Computed values

| Crystal | Space group | System | Functional | ¹⁷O isotropic hyperfine coupling constant [MHz] | Electron–nuclear dipolar coupling constant T for ¹⁷O (A∥ = A_iso + 2T) [MHz] | ¹⁷O quadrupole coupling constant [MHz] | Asymmetry of the EFG tensor | Integrated spin magnetization in the atom's Voronoi volume [electrons] | PAW-sphere s spin population of the atom [electrons] |
|---|---|---|---|---|---|---|---|---|---|
| β-Ga2O3 | C2/m | Ge on Ga's site next to Zn on Ga's site, charge +1, spin 1/2, on the Ga site with 4 O at a mean 1.84 Å and the Ga site with 4 O at a mean 1.84 Å, about C1 symmetry, nucleus: O with 3 Ga at 1.87 to 2.02 Å, 2.41 Å from the atom with the most spin | HSE06 | -50.9 | -38.2 | 1.43 | 0.01 | 0.225 | 0.008 |